Simulation summary

Calculations on the Si-Ti pair (Si_{N}–Ti_{Si}) in beta-Si₃N₄ (charge +1, on the N site with 3 Si at 1.73 Å, atom: N with 2 Si at 1.71 Å and 1 Ti at 1.86 Å, 1.9 Å from the defect) with PBEsol ΔSCF on r²SCAN geometries (remark: such values missed their lab check) yield a nitrogen 1s core-electron binding energy minus its value at the same site in the defect-free lattice of -0.09 eV and a N 1s BE shift referenced to the mean over N sites in the pristine host of 0.00 eV. With r²SCAN ΔSCF, we obtain for the Al-Mg pair (Al_{Ga}–Mg_{Ga}) in GaN (charge -1, atom: N with 1 Al at 1.85 Å, 2 Ga at 1.91 to 1.92 Å and 1 Mg at 2.04 Å, 1.9 Å from the defect) (remark: such values missed their lab check) an EB(N 1s) − EB(N 1s, perfect crystal) of -1.12 eV, an initial-state component of the nitrogen 1s XPS chemical shift, referenced to the defect-free host of -1.38 eV and a core-hole screening component of the nitrogen 1s XPS chemical shift vs. the defect-free crystal of 0.26 eV. With r²SCAN ΔSCF on r²SCAN+rVV10 geometries, we obtain for an N atom (bonded to 2 C and Hf; one of 2 alike) of intact adsorbed HfCp(NMe2)3 on hydroxylated m-HfO₂(001) at a bridging OH coverage of 7.6 nm⁻² (surface coverage 0.95 nm⁻²) (remark: not checked against measurements; partly dissociated, with a bond stretched by over 18%; at best metastable, as a reacted form is lower) a core-level shift of N 1s, referenced to N bonded to 2 C and Hf in isolated HfCp(NMe2)3, mean of 3 such atoms of -0.42 eV, an initial-state part of the N 1s shift relative to N bonded to 2 C and Hf in gaseous HfCp(NMe2)3, a mean over 3 such atoms of 0.51 eV and a relaxation contribution to the N 1s BE shift relative to N bonded to 2 C and Hf in the free HfCp(NMe2)3 molecule, a mean over 3 such atoms of -0.93 eV.